First-principles data

We ran PET-OMat-S (machine-learned potential) on intermetallic NiCu2Zn3 (space group P4/mmm) (remark: without LO-TO splitting) and found that its top optical phonon is 234 cm-1. When Cs2PoAt6(111) surface (space group Fm-3m) (6.9 Å thick film) is calculated with HSE06, the ionization energy is 6.1 eV. When intermetallic NbW2Mo4(100) surface (space group Fmmm) (7.9 Å thick film) is calculated with HSE06, the density of states within about 0.2 eV of the Fermi level is 0.713 states/eV per atom. We ran BEEF-vdW on intermetallic FePtNi2 (space group P4/mmm) and found that its density of states within about 0.4 eV of the Fermi level is 0.920 states/eV per atom, its spin polarisation near the Fermi level is -60.15 % and its largest spin moment on one atom is 3.030 μB.